DFT results

Task: estimate the r2SCAN ΔSCF on HSE06 geometries result for a Si atom (bonded to 1 O at 1.88 Å and 3 Si at 2.34 to 2.37 Å; 2.5 Å from the defect's centre; 0.8 Å into the Si from the interface) at interstitial H (charge +1; 1.3 Å into the amorphous SiO2 from the interface) in a stack of SiO₂/Si(110) (remark: atoms' shifts narrowly missed their lab check; one small model of the interface; the frozen core made Si's shifts 12% too large in test molecules).
Answer: silicon 2p core-electron binding energy relative to its average inside the Si with the defect absent 1.55 eV